Calculated properties

At the LDA level, trigonal Mg₂CdZnO₄ (P3m1, no. 156) (under 6 GPa pressure) shows a change in volume of -4.117 %. According to PBE+D3(BJ), hexagonal NbReS₂Te₂ (P6̄m2, no. 187) (under 1 GPa pressure) has a change in volume of -2.072 %. At the r²SCAN level, trigonal Hf₃Nb₃C₄ (P3m1, no. 156) (under 8 GPa pressure) shows a change in volume of -3.927 %. According to PBE, MoRe (P3m1) (at 4 GPa) has a change in volume of -1.378 %.